Computed values

| Compound | Symmetry | Case | Theory | Remark | Result |
|---|---|---|---|---|---|
| CH3 adsorbed on bare TiN(100) | - | coverage 0.86 per nm², intact | r2SCAN+rVV10 | this method missed its lab check | energy of adsorption, negative when adsorption is favorable -1.87 eV |
| oxygen vacancy (V_O) close to the interface between amorphous ZrO₂ and amorphous SiO₂ | - | 0.8 Å into the amorphous SiO2 from interface 1, total charge +1, reaction: H in the O vacancy → the vacancy + H on a nearby anion | HSE06 + transition-state theory with a kT/h prefactor | one path at one site in one model; not checked against measurements | decadic logarithm of the forward rate constant in 1/s, corrected for zero-point energy, at 125 °C 0.6; decadic logarithm of the forward rate constant in 1/s, corrected for zero-point energy, at 400 °C 5.8; log10 of the ZPE-corrected reverse rate constant in s⁻¹ at 125 °C -6.8; log10 of the ZPE-corrected reverse rate constant in s⁻¹ at 400 °C 1.5 |
| isolated system of one neutral helium atom and one neutral silicon atom | - | lowest-energy spin-unrestricted solution found | scalar-relativistic r2SCAN | - | ⟨S^2⟩ at 0.6 Å separation 2.04; ⟨S^2⟩ at 0.7 Å separation 2.04; ⟨S^2⟩ at 0.8 Å separation 2.04; ⟨S^2⟩ at 0.9 Å separation 2.04; ⟨S^2⟩ at 1 Å separation 2.03; ⟨S^2⟩ at 1.1 Å separation 2.03 |
| bare rutile TiO2(110) | - | ordered monolayer of the thiol C18H38S (R-SH → RS* + H*, R = octadecyl, H* on a surface anion) | BEEF-vdW on rev-vdW-DF2 geometries | this kind of calculation missed its lab check; sensitive to the slab's thickness; at one density or more, not every molecule is bonded to the surface; at one density or more, protons moved, so the layer isn't quite the equation's product | grafting density σ with minimum energy per molecule (σ = 2.61, 3.49 or 5.23) 2.61 molecules/nm² |
| alpha-Al₂O₃ | R3̄c | Hᵢ-N_{O} complex, most stable geometry for each charge state | hybrid DFT (HSE06) | not checked against measurements | E(+/0) - E_VBM 0.98 eV; pressure coefficient of ε(+1/0) − E_V -7 meV/GPa; ∂(E_CBM − ε(+1/0))/∂P 59 meV/GPa |
| free-standing (100) slab of nonpolar orthorhombic (Pbcn) HfO₂ with 6 cation layers | - | Miller indices referred to a 4.9 × 5.7 × 5.2 Å cell, under -1.5% biaxial strain, clean surfaces | LDA on r2SCAN+rVV10 geometries | not checked against measurements | surface energy per unit area (mean of both faces, relative to the equally strained crystal) 2.26 J m⁻²; excess energy over the strain-free bulk monoclinic polymorph (P21/c) 860.4 meV per cation; E_bulk(parent crystal, same strain) − E_bulk(monoclinic P21/c, unstrained) 181.5 meV per cation; absolute value of the vacuum-level discontinuity across the film 0.00 eV |
| hydroxylated α-cristobalite SiO₂(101) with 4.9 single silanols per nm² | - | reaction O-GaMe2* → O-Ga(CH2)* + CH4 (hydrogen transfer between ligands; following O-H* + GaMe3 → O-GaMe2* + CH4; the grafted Ga is bonded to one O and one OH of the surface), in-plane supercell area 1.63 nm² | r2SCAN+rVV10 | not checked against measurements; other bonds change too | reaction energy to the separated products -0.30 eV; ΔE_rxn (adsorbed products, before desorption) -0.45 eV; desorption energy E_des (gaseous product) 0.14 eV |
| Si(100)-(2×1), with one H on each dimer atom | - | dimethylbis(methylcyclopentadienyl)hafnium adsorbed, 1.18 nm² cell, gas at 10 Pa | transition-state theory on HSE06-D3(BJ)//r2SCAN+rVV10 | not checked against measurements; crowded by its periodic images | log10 of the fractional coverage of physisorbed or chemisorbed intact molecules in equilibrium with the gas at 250 °C, not counting reactions -7.1 |
| amorphous In-Zn-O with In:Zn = 1:1 | - | O atom (bonded to 3 In and 1 Zn; 3.05 Å from the defect) at interstitial H (charge +1; as a hydroxyl; nearest metals Zn at 2.2 Å, Zn at 2.3 Å, In at 2.4 Å, Zn at 2.8 Å and In at 2.9 Å) | HSE06 on r2SCAN geometries | such values missed their lab check; a learned potential made the glass; the sign means little, as η is near 1 | ¹⁷O C_Q -1.96 MHz |
| non-crystalline InGaZnO₄ | - | H atom (neighbours Ga at 1.61 Å (which has 3 O), Zn at 1.77 Å (3 O); nearest O at 2.62 and 2.76 Å) at an O vacancy holding one H (charge +1; as H on metal; the missing O was bonded to 2 Ga and 1 Zn; nearest metals Ga at 1.8 Å, Zn at 2.0 Å, Ga at 2.8 Å, In at 2.9 Å and In at 3.4 Å) | DFT (r2SCAN) | such values missed their lab check, which had only other elements; a learned potential made the glass; includes a lasting rearrangement of the glass | ²H quadrupole coupling C_Q (eQV_zz/h) 0.073 MHz; quadrupole asymmetry parameter η 0.34 |
| wz-AlN with Hf and compensating vacancies on 6.25% and 2.08% of the cation lattice sites, respectively | - | (0001) film, biaxial strain ε = -3%, one quasi-random cation arrangement in an Al₄₄Hf₃N₄₈ cell | DFT (LDA) | not checked against measurements | longitudinal bulk acoustic wave velocity along the c axis, open circuit 10.07 km/s |
| bond scission of adsorbed CHCC that gives CH* and C2* on the Si-terminated (101̄2) surface of TaSi₂ | - | - | RPBE//rev-vdW-DF2 | not checked against measurements; the surface itself rearranges | reaction energy for separately adsorbed reactants and products 0.34 eV |